{"formula": "MgO", "sg": "Fm-3m", "case": "N on O's site next to a vacancy of Mg, charge -2, spin 1/2, about C4v symmetry, nucleus: Mg with 5 O at 2.05 to 2.18 Å and 1 N at 2.09 Å, 2.09 Å from the atom with the most spin, mean of 4 alike", "xc": "PBEsol on HSE06 geometries", "magnesium-25 quadrupole coupling constant eQV_zz/h [MHz]": -6.04, "net spin within the atom's Voronoi cell [electrons]": -0.001}
{"formula": "α-quartz SiO2", "sg": "P3221", "case": "substitutional Mg on the Si site (MgSi), charge -1, spin 1/2, about C1 symmetry, nucleus: Mg with 4 O at 1.84 to 2.01 Å, part of the defect, 2.01 Å from the atom with the most spin", "xc": "PBEsol on HSE06 geometries", "remark": "HSE06, which gave the structure, may spread the hole too far", "magnesium-25 quadrupole coupling constant eQV_zz/h [MHz]": 15.2, "net spin within the atom's Voronoi cell [electrons]": -0.006}
{"formula": "β-Si3N4", "sg": "P63/m", "case": "substitutional Mg on the Si site (MgSi), charge -1, spin 1/2, about Cs symmetry, nucleus: Mg with 4 N at 1.93 to 2.01 Å, part of the defect, 2.01 Å from the atom with the most spin", "xc": "PBEsol on HSE06 geometries", "magnesium-25 quadrupole coupling constant eQV_zz/h [MHz]": 7.14, "net spin within the atom's Voronoi cell [electrons]": -0.001}
{"formula": "4H-SiC", "sg": "P63mc", "case": "Mg on Si's site, 4H polytype, charge 0, spin 1, on the quasi-cubic site of Si, about Cs symmetry, nucleus: Mg with 4 C at 2.06 to 2.15 Å, part of the defect, 2.15 Å from the atom with the most spin", "xc": "PBEsol on HSE06 geometries", "magnesium-25 quadrupole coupling constant eQV_zz/h [MHz]": -10.3, "net spin within the atom's Voronoi cell [electrons]": 0.083}